Simulation summary

[r2SCAN] RuTh2 in No. 140: average volume per atom = 25.5 Å^3/atom
[r2SCAN] Ga35CrN36 in Cm: average volume per atom = 11.4 Å^3/atom
[r²SCAN+rVV10] Ag2SrSiSe4 in No. 23: average volume per atom = 24.6 Å^3/atom
[r²SCAN+rVV10] vacancy-ordered double perovskite ZrTl2Cl6 in No. 225: average volume per atom = 27.1 Å^3/atom